Simulation summary

HSE06 (relaxed in HSE06) gives an interstitial O2 molecule in amorphous In-Ga-Zn oxide (In:Ga:Zn = 2:1:1) (at a site beside a void where it rests at charge 0 as a triplet O2 molecule, with O bonded to In at 2.43 Å, and O bonded to no metal, Fermi level at the conduction band minimum, against O2 gas) (remark: a learned potential made the glass; not checked against measurements, and a related check on crystals missed; without dispersion; one site in one model) an energy required to form the defect in charge state 0 of 1.17 eV, an energy required to form the defect in charge state -1 of 0.30 eV and an energy required to form the defect in charge state -2 of -0.02 eV.

CCSD(T)//ωB97X-D3(BJ) gives dissociative electron attachment to gas-phase VO(OH)2 yielding V(OH)2⁻ + O (remark: not checked against measurements; some of this molecule's thresholds have a large triples correction; a ground state's spin is unsure) a 0 K thermochemical limit for the reaction of 6.04 eV.

r2SCAN+rVV10 predicts that F-substituted, OH-terminated amorphous SiO2 (rearranged, 1.4 OH nm⁻² replaced) (surface area of 1.45 nm² per cell) (remark: one patch of a glass that a learned potential made) has a broken back-bond count per simulation cell of 0.0.

PBEsol predicts that Hf0.5Zr0.5O2 in the antipolar Pbca structure with a cation-site Ge doping level of 6.25% (in-plane lattice fixed to the polar phase's (111) plane at 0% biaxial strain, most stable orientation of this phase, one Hf15Zr15Ge2O64 special quasirandom structure) (remark: not checked against measurements) has a shortest edge length of the pseudo-cubic unit cell of 5.003 Å, a b_pc (a_pc ≤ b_pc ≤ c_pc) of 5.055 Å and a largest pseudocubic lattice parameter of 5.232 Å.

transition-state theory on PBE0-D3(BJ) predicts that the gas-phase reaction SiH3Cl + HF → SiH2FCl + H2 (remark: not checked against measurements; the barrier from the reactants' complex may be much higher) has a log10 of the rate per molecule in s⁻¹ at a co-reactant partial pressure of 100 Pa and 200 °C of -8.6, a log10 of the rate per molecule in s⁻¹ at a co-reactant partial pressure of 100 Pa and 300 °C of -6.5 and a log10 of the rate per molecule in s⁻¹ at a co-reactant partial pressure of 100 Pa and 400 °C of -5.0.

RPBE//PBE0-D3(BJ) gives the gas-phase reaction CHF3 → CF3 + H (remark: not checked against measurements) a molar enthalpy of reaction at 298 K of 409.3 kJ/mol.

r2SCAN+rVV10//rev-vdW-DF2 gives SiH2Cl_ads → SiH2_ads + Cl_ads on silicon-terminated TaSi2(10-12) (remark: not checked against measurements) a reaction energy E_rxn, non-interacting separate adsorbates of -0.49 eV.

CCSD(T) with measured sublimation enthalpies and rev-vdW-DF2's formation energy of the solid predicts that the reaction 2 Ru(dmbd)(CO)3(g) + 3 SiHCl3(g) → Ru2Si3(s) + 6 C2H2(g) + 6 CO(g) + H2(g) + 9 HCl(g) (dmbd: 2,3-dimethylbutadiene) has a reaction enthalpy at 298 K of 20.40 eV.

r2SCAN predicts that a free-standing 0.61 nm thick (111) film of CoSi2 (space group #225) (6-atomic-layer slab, Si-terminated on both sides, unrelaxed spacing of 0.77 Å to the subsurface Co layer, ordered H adlayer of 8.2 atoms/nm² on the top surface) (remark: not checked against measurements) has a [E(slab + n H) − E(slab) − (n/2) E(H2)]/n without ZPE of -0.40 eV.

HSE06 on r2SCAN geometries gives a Zn atom (neighbours O at 1.96, 1.98, 2.06, 2.16 and 2.27 Å; nearest metal Ga at 2.95 Å; 2.64 Å from the defect) at interstitial H (charge +1; as a hydroxyl; nearest metals Ga at 2.3 Å, Zn at 2.6 Å, In at 2.8 Å, In at 2.9 Å and In at 3.0 Å) in InGaZnO4 in the amorphous state (remark: such values missed their lab check; a learned potential made the glass; includes a lasting rearrangement of the glass) a ⁶⁷Zn NMR quadrupolar coupling parameter C_Q of -20.2 MHz and a quadrupolar asymmetry of 0.72.

r2SCAN+rVV10 gives a monoclinic P21/c HfO2 (001) film sandwiched between short-circuited Mo(110) electrodes (8 cation planes thick, clamped to the polar phase's lattice, twofold axis a along the polar phase's long axis, bcc Mo strained to fit the film, abrupt single-domain model) (remark: not checked against measurements) a zero-field out-of-plane polarisation of the structure at the film centre, referenced to the cubic fluorite phase of 0.0 μC/cm2, an electric displacement at the centre of the film of 0.0 μC/cm2 and an out-of-plane strain ε_33 at the film's midplane (reference: bulk at the same in-plane lattice) of 0.4 %.

r2SCAN with semicore states gives an In atom (bonded to 5 O at 2.04 to 2.18 Å) in amorphous phase of In-Ga-Zn-O with 10:1:1 cation stoichiometry (quenched structure 3, no defects) (remark: such values missed their lab check, which had only other elements; a learned potential made the glass) a ¹¹⁵In quadrupole coupling C_Q (eQV_zz/h) of 253 MHz.

rev-vdW-DF2 gives CH2CHCO on Rh(111) a q_Bader(ads) of -0.46 e, an adsorption-induced work function change at a coverage of one adsorbate per 1.01 nm² of -0.25 eV and a wavenumber of the stiffest harmonic adsorbate mode of 3032 cm^-1.

PBEsol predicts that the Σ17 (530) symmetric tilt GB about [001] in CsCl-type NiAl (remark: not checked against measurements) has an excess energy of the grain boundary per unit area of 1.140 J/m^2.

PBE0-D3(BJ)/SMD//B3LYP-D4 with no outer waters gives the aqueous conversion of [Ru(OH)4(H2O)2] (octahedral, triplet) to [Ru(OH)4(H2O)] (trigonal bipyramidal, singlet) (balanced with H2O(l)) (remark: not checked against measurements) a ΔG⦵ at 25 °C of -0.7 kJ/mol.

r2SCAN-D4//ωB97X-D3(BJ) predicts that the gas-phase dissociation Co(allyl)(CO)3 → Co(allyl)(CO)2 + CO (remark: not checked against measurements) has a BDE at 0 K of 1.35 eV.